Calculated properties

* ordered InGa0.5Al0.5S3 [R3, #146]: MACE-MPA-0 (machine-learned potential) formation energy -0.61 eV per atom
* Cd1 Pb3 Se1 Te3 [Pmmm, #47], [010] axis strained uniaxially by -2.4%: PBEsol mean transverse strain 0.186 %
* Hf2 K1 O6 Sc1 [Amm2, #38]: revPBE calculated band gap 3.48 eV
* 4H-SiC [P63mc]: PBEsol energy relative to the P3m1 structure -225.8 meV/atom
* Al1 Mg14 Sb1 [P-6m2, #187]: PBE density 2.258 g/cm³, mean distance to the nearest neighbour 3.108 Å, lattice constant a 6.397 Å, lattice constant c 10.14 Å, mean distance from the Sb site to its 12 nearest neighbours 3.198 Å
* Ni1 Pd2 Pt1 Si4 [P4mm, #99], biaxial ε_∥ = -2.4%, (001) plane: MACE-MPA-0 (machine-learned potential) volume 13.3 Å³ per atom
* Ca2 Cu3 O6 Sr1 [Cmmm, #65]: r²SCAN (remark: doubtful: it includes the strain energy of another functional's geometry) formation energy -1.96 eV per atom
* In1 O3 Sc1 [P6_3/mmc, #194]: PBE shear modulus (Hill average) 58.43 GPa, Young's modulus (Hill average) 155.3 GPa, elastic constant C11 246.0 GPa, elastic constant C12 156.9 GPa, elastic constant C13 83.97 GPa
* Al3 As1 P2 [Cc, #9]: PBE0 (remark: doubtful: it includes the strain energy of another functional's geometry) energy relative to the Imm2 order -0.343 meV/atom
* S1 Sb2 Te2, free-standing 2D crystal, +0.75% equibiaxial in-plane strain: HSE06 calculated smallest direct gap 1.170 eV
* Fe1 Na1 O2 [R-3m, #166]: PBEsol magnetic moment 0.25 μB per atom
* Al5 Cu1 Mo2 [P4/mmm, #123]: PBE lattice constant a 3.779 Å, lattice constant c 8.284 Å, density 5.478 g/cm³, mean distance to the nearest neighbour 2.672 Å